Task: estimate the ωB97M(2) with measured sublimation enthalpies and rev-vdW-DF2's formation energy of the solid result for the reaction Ni(EtCp)2(g) + 6 SiH2Cl2(g) → NiSi2(s) + 2 cyclo[C(CCH2)CHCHCHCH](g) + 4 SiHCl3(g) + 7 H2(g) (remark: the same calculation in ωB97M-V missed its lab check).
Answer: ΔH_298K for the reaction 4.61 eV

Task: estimate the LC-ωPBE-D3(BJ)/SMD//B3LYP-D4 result for aqueous-phase B–F bond scission of [B(OH)3-F]⁻ by OH⁻ (3 further explicit waters, etchant at 1 mol/L, dissociative path) (remark: this method missed its lab check; continuum solvation is poor at so high a charge).
Answer: effective activation Gibbs energy at 25 °C (maximum rise above the lowest preceding minimum, reactants included) 66.2 kJ/mol and per-bond log10 TST rate (rate in s⁻¹) for 1 M etchant at T = 25 °C 1.2

Task: estimate the r2SCAN-D4//ωB97X-D3(BJ) result for the TaF4(CO) + F channel of gas-phase TaF5(CO) dissociation (remark: not checked against measurements).
Answer: ΔE_diss(0 K) 5.80 eV

Q: What does r2SCAN+rVV10 give for wurtzite AlN doped with 25% Sc on the cation sites ((0001) film at -2% biaxial strain, one quasi-random Al36Sc12N48 cell, uniform polarization reversal through the layered hexagonal structure) (remark: this method missed its lab check; real films switch at far lower fields)?
A: The E_c,int from the path's maximum slope, forward direction is 35.6 MV/cm and the intrinsic E_c from the steepest slope of the path (backward) is 35.3 MV/cm.

Q: What does ωB97M-V//r2SCAN+rVV10 give for BF3 on α-cristobalite SiO2(101) with 4.9 Si-CH3/nm² (coverage 0.61 per nm², intact) (remark: not checked against measurements)?
A: The adsorption energy E_ads (negative = exothermic) is -0.26 eV.

Task: estimate the r2SCAN+rVV10 result for the reaction AlMe3 → AlMe2* + Me* (dissociative adsorption) on bare Mo(110) surface (1.12 nm² cell) (remark: not checked against measurements).
Answer: binding energy before reaction (negative if bound) -2.16 eV and reaction energy from separated reactants to product -2.70 eV

Task: estimate the HISS result for a Ga dangling bond (backed by three N) with added H near the interface of SiO2 on the polar faces of Al0.25Ga0.75N (0.5 Å into the Al0.25Ga0.75N from interface 1, the metal face, (0001), of Al0.25Ga0.75N against SiO2) (remark: one site in one model; a lower structure may be missing; the passivant doesn't stay bonded at the defect; the defect moves or rebonds away from this site; the same calculation in HSE06 missed its lab check).
Answer: Fermi level position above the Al0.25Ga0.75N VBM where the stable charge state changes between +2 and 0 2.38 eV

Q: What does B2GP-PLYP-D3(BJ)//ωB97X-D3(BJ) give for the formation of the SOF⁺/O⁻ ion pair in electron collisions with free SO2F molecules (remark: not checked against measurements)?
A: The thermochemical threshold at 0 K is 11.98 eV.

Q: What does transition-state theory on ωB97M-V//r2SCAN+rVV10 give for the reaction SiH3Me → SiH2Me* + H* (opening one of the surface's Si-Si bonds; SiH3Me = methylsilane) on Si(110):H with one Si–H bond per top-layer atom (1.25 nm² cell, gas at 10 Pa) (remark: r2SCAN+rVV10 missed its lab check on sticking probabilities; the product can fall back, so it assumes a further step that takes 1 s; with estimated vibrations)?
A: The base-10 logarithm of the per-site net rate in s⁻¹ at 150 °C, assuming no competing reactions is -31.0, the base-10 logarithm of the per-site net rate in s⁻¹ at 250 °C, assuming no competing reactions is -24.8, the base-10 logarithm of the per-site net rate in s⁻¹ at 350 °C, assuming no competing reactions is -20.6 and the base-10 logarithm of the per-site net rate in s⁻¹ at 450 °C, assuming no competing reactions is -17.9.

Q: What does RPBE at r2SCAN's lattice give for Mg on Zn's site next to Si on Ga's site in InGaZnO4 in P2/m (Ga and Zn ordered in rows, charge +1, C1 symmetry, local vibrational mode: the 2nd highest of 4) (remark: its lab check passed, but had no case like this)?
A: The harmonic frequency is 836 cm^-1.

Q: What does RPBE ΔSCF on r2SCAN+rVV10 geometries give for an F atom (bonded to 3 Cu of the surface) of reacted FNO (split into F (on Cu) and NO (on Cu)) on bare Cu(111) surface (coverage 1.14 per nm²) (remark: not checked against measurements; other products may be lower)?
A: The F 1s XPS chemical shift referenced to F bonded to N in the free FNO molecule after addition of the adsorbate-free surface's work function is -4.08 eV.

Q: What does PBE0-D3(BJ)//ωB97X-D3(BJ) give for the gas-phase dissociative ionization e⁻ + CoCp(CNMe) → Co(CNMe) + Cp⁺ + 2 e⁻ (CNMe: methyl isocyanide) (remark: not checked against measurements)?
A: The thermochemical threshold at 0 K is 12.05 eV.

Task: estimate the B2GP-PLYP-D3(BJ)//ωB97X-D3(BJ) result for gas-phase dissociative electron capture by Mn(allyl) producing allyl⁻ and a free Mn atom (remark: not checked against measurements).
Answer: thermochemical threshold at 0 K 0.49 eV

Q: What does r2SCAN+rVV10 give for a surface Ru atom (bonded to 6 Al and 4 Ru, and to Xe of the adsorbate; level with the adsorbate-free surface's top heavy atom) beside reacted XeF2 (split into Xe (on Ru), F (on Al) and F (on Al and Ru)) on bare RuAl(110) (coverage 1.00 per nm²) (remark: other products may be lower)?
A: The length of the shortest ruthenium–aluminum bond is 2.51 Å, the length of the longest ruthenium–aluminum bond is 2.66 Å, the min. Ru-Ru bond distance is 2.79 Å, the longest Ru–Ru bond length is 3.25 Å and the Ru–Xe bond length to the adsorbate is 2.93 Å.

Q: What does DFT-r2SCAN give for a V_{O} center in m-O2Zr (charge 0, on the O site with 4 Zr at 2.15 to 2.27 Å) (remark: such values missed their lab check, which had only other elements)?
A: The zirconium 3d initial-state core-level shift (CLS) in binding energy with respect to the pristine crystal, for the one atom with the lower value among 2 inequivalent types 2.2 Å from the center of the defect is -0.43 eV, the initial-state Zr 3d core-level shift (CLS, binding-energy scale) from pristine bulk for one atom in the shell 2.2 Å from the defect center, higher in value of the shell's 2 site classes is -0.23 eV, the zirconium 3d initial-state core-level shift (CLS) in binding energy with respect to the pristine crystal, for the one atom with the lower value among 2 inequivalent types 2.3 Å from the center of the defect is -0.43 eV and the initial-state Zr 3d core-level shift (CLS, binding-energy scale) from pristine bulk for one atom in the shell 2.3 Å from the defect center, higher in value of the shell's 2 site classes is -0.17 eV.

Q: What does HSE06-D3(BJ)//r2SCAN+rVV10 give for a neutral C atom on Si's site in clean Si(001)-2×1, strained by +1.5% in its plane (2.44 nm² cell) (remark: its k-points omit Γ, so the gap may be too wide)?
A: The theoretical gap of the thin slab with its surface states (with C in the sixth atomic layer) is 0.77 eV, the highest occupied level of the slab (with C in the sixth atomic layer, relative to vacuum) is -5.46 eV, the lowest unoccupied level of the slab (with C in the sixth atomic layer, relative to vacuum) is -4.69 eV, the theoretical gap of the thin slab with its surface states (with C in the ninth atomic layer) is 0.78 eV, the highest occupied level of the slab (with C in the ninth atomic layer, relative to vacuum) is -5.44 eV and the lowest unoccupied level of the slab (with C in the ninth atomic layer, relative to vacuum) is -4.66 eV.